Computed values

SnS, nanosheet by PBEsol -> average nearest-neighbor distance 2.556 Å, thickness between the outermost atoms 2.845 Å, length of lattice vector a 4.035 Å, cell length b 4.086 Å, average distance from the S site to its 5 nearest neighbors 2.822 Å
VAl (space group P-6m2), +4.5% biaxial strain in the (0001) plane, other dimensions held by PBEsol -> average nearest-neighbor distance 2.739 Å, d_min(Al–first shell) 2.739 Å, longest Al–X distance (X = first-shell neighbor) 2.855 Å
LiLaZn4Ge4 (space group P4mm), in the unit cell of LiLaAu4Ge4 by PBEsol -> average nearest-neighbor distance 2.664 Å, d_avg (Zn site to first-shell neighbours) 2.594 Å
MnFeAs (space group P4/nmm), (001) biaxial strain, ε_∥ = +1.5%, ε_⊥ = 0 by PBEsol -> average nearest-neighbor distance 2.385 Å, d_min(Fe–first shell) 2.350 Å, longest Fe–X distance (X = first-shell neighbor) 2.636 Å
NbSnSe2Te2, sheet by PBE -> average nearest-neighbor distance 2.698 Å, thickness between the outermost atoms 3.286 Å, length of lattice vector a 3.752 Å, cell length b 7.240 Å, average distance from the Nb site to its 6 nearest neighbors 2.722 Å
ordered Zr0.25Hf0.75O2 (space group P-4m2), in the unit cell of ZrTi3O8 by PBE -> average nearest-neighbor distance 1.973 Å, average distance from the Hf site to its 6 nearest neighbors 2.002 Å
β-Si3N4 (space group P6_3/m), uniaxially strained by +2.4% along [0001], zero transverse strain by PBE -> average nearest-neighbor distance 1.750 Å, d_min(Si–first shell) 1.748 Å, longest Si–X distance (X = first-shell neighbor) 1.770 Å
SrBi2O4, nanosheet, biaxially strained in plane by +1.5% by PBE -> average nearest-neighbor distance 2.146 Å, thickness between the outermost atoms 6.387 Å, d_min(Bi–first shell) 2.040 Å, longest Bi–X distance (X = first-shell neighbor) 2.319 Å
NbRuSb (space group F-43m), in the unit cell of NbCoSb by PBE -> average nearest-neighbor distance 2.586 Å, average distance from the Ru site to its 8 nearest neighbors 2.586 Å
SrCeH6 (space group R-3m), +1.12% [0001]/[1-100] shear strain by PBEsol -> average nearest-neighbor distance 2.119 Å, d_min(Ce–first shell) 2.242 Å, longest Ce–X distance (X = first-shell neighbor) 2.467 Å
MgCd2ZnO4 (space group Amm2), -3.6% biaxial strain in the (001) plane, other dimensions held by PBEsol -> average nearest-neighbor distance 1.982 Å, d_min(O–first shell) 1.926 Å, longest O–X distance (X = first-shell neighbor) 2.147 Å
PbGeZrTiO6 (space group Pmm2), in the unit cell of SnPbZrTiO6 by PBEsol -> average nearest-neighbor distance 1.993 Å, average distance from the Ge site to its 4 nearest neighbors 2.193 Å
ordered Al2Mg0.5Zn0.5O4 (space group F-43m), (111) biaxial strain, ε_∥ = +2%, ε_⊥ = 0 by PBE -> average nearest-neighbor distance 1.959 Å, d_min(Al–first shell) 1.949 Å, longest Al–X distance (X = first-shell neighbor) 1.971 Å
LaNi2B2C (space group I4/mmm), in the unit cell of LuNi2B2C by PBE -> average nearest-neighbor distance 1.853 Å, average distance from the La site to its 4 nearest neighbors 2.455 Å
TiNbGe2 (space group Cmmm), +2.4% [010]/[001] shear strain by PBEsol -> average nearest-neighbor distance 2.596 Å, d_min(Ti–first shell) 2.577 Å, longest Ti–X distance (X = first-shell neighbor) 2.577 Å
FeVO4 (space group Cmcm), +2.25% shear strain between [001] and [010] by r²SCAN (remark: not the ground state) -> average nearest-neighbor distance 1.755 Å, d_min(V–first shell) 1.668 Å, longest V–X distance (X = first-shell neighbor) 1.778 Å